formula & symmetry & case & functional & remark & calculated bandgap [eV] \\
\hline
Sn2HfTiO6 & Amm2, No. 38 & - & HSE & - & 2.99 \\
Cd2SeTe & Amm2 & - & GGA-PBEsol & - & 0.00 \\
NbHg & Pmma, No. 51 & - & TPSS & - & 0.00 \\
Zr2Se3Te & P-3m1 & - & LDA & - & 0.00 \\
L10 NiFe & P4/mmm & +1.2% biaxial strain in the (001) plane & LDA & - & 0.00 \\
HfTaS2Te2 & - & 2D sheet & PBEsol+SOC & - & 0.00 \\
YScGa2N4 & P4/mmm, No. 123 & at the lattice parameters of YScAl2N4 & GGA-PBEsol & - & 0.00 \\
Ga2Al2GeO8 & C2/m, No. 12 & - & HSE06@PBE & - & 5.04 \\
ScInGa2Al2N6 & Cm, No. 8 & ε_biax = -0.5% in the (100) plane & r²SCAN & - & 2.46 \\
Pb2TiSnO6 & P4mm, No. 99 & -1% [110] uniaxial strain & PBEsol0 & - & 2.96 \\
Cd2MgSe3 & P3m1, No. 156 & +4.5% [1-100] uniaxial strain & LDA (VWN) & - & 0.66 \\
B6N5P & Cm & +1.6% biaxial strain in the (001) plane & r²SCAN+rVV10 & doubtful: the gap is so narrow that the bands may be crossed or inverted & 0.10 \\
AlBNP & P-6m2, No. 187 & - & PBE+D2 & doubtful: the gap is so narrow that the bands may be crossed or inverted & 0.05 \\
NiFeO3 & R32, No. 155 & - & GGA-PBE & - & 0.00 \\
SnZnO2 & P4mm, No. 99 & 4.5 GPa & HSEsol & - & 1.41 \\
YNb & R-3m, No. 166 & - & r²SCAN & - & 0.00 \\
HfWTi2Si4 & Pm, No. 6 & +1% [010] uniaxial strain & GGA-PBE & - & 0.00 \\
Nb6SiC2N3 & Amm2, No. 38 & - & r²SCAN & - & 0.00 \\
TiPtSe4 & P-3m1 & - & LDA (VWN) & - & 0.00 \\
Ge2SiN4 & P21/m, No. 11 & ε_biax = -0.75% in the (001) plane & PBE0@PBE & - & 5.29 \\
Cd3B2Pb3C2 & P-6m2, No. 187 & - & GGA-PBE & - & 0.00 \\
Dion–Jacobson layered perovskite CsLaNb2O7 & - & - & GGA-PBE & - & 1.53 \\
ordered In0.25Ga0.75Se & P3m1, No. 156 & - & HSE & - & 1.44 \\
GeC5Si2 & Cm & - & GGA-PBE & - & 1.19 \\